Calculated properties

Al3 Cu1 La2 (P6_3/mmc, hexagonal), neutral missing Al atom (V_Al), 36-atom cell, μi = μi(pure element) by r2SCAN+SOC (remark: doubtful: it includes the strain energy of another functional's geometry) -> formation energy 1.85 eV
ordered Hf0.75Ti0.25C (Pmmm, orthorhombic), neutral missing Ti atom (V_Ti), 32-atom cell, μi = μi(pure element) by PET-OMat-S (machine-learned potential) -> formation energy 8.22 eV
B2 ScZn (Pm-3m), neutral Zn vacancy, 32-atom cell, Sc-rich by LDA (remark: doubtful: it includes the strain energy of another functional's geometry) -> formation energy 1.09 eV
B4 Nb1 Ti2 (Immm, orthorhombic), neutral missing Nb atom (V_Nb), 35-atom cell, μi = μi(pure element) by GGA-PBEsol -> formation energy 5.62 eV
Ag3 Mg4 Rh2 (P-3m1, trigonal), neutral missing Rh atom (V_Rh), 36-atom cell, μi = μi(pure element) by PET-OMAD-S (machine-learned potential) -> formation energy 0.85 eV
In2 O6 Sn1 Zn1 (R3, rhombohedral), neutral native In interstitial (In_i), 40-atom cell, μi = μi(pure element) by HSE (remark: doubtful: it includes the strain energy of another functional's geometry) -> formation energy 5.62 eV
In1 N1 Zr4 (P2/m, monoclinic), neutral missing N atom (V_N), 24-atom cell, μi = μi(pure element) by GGA-PBEsol -> formation energy 4.06 eV
Al9 Cu4 Ni2 (P-3m1, trigonal), neutral missing Cu atom (V_Cu) (next to 8 Al and 3 Cu), 45-atom cell, μi = μi(pure element) by BLYP (remark: doubtful: it includes the strain energy of another functional's geometry) -> formation energy 0.10 eV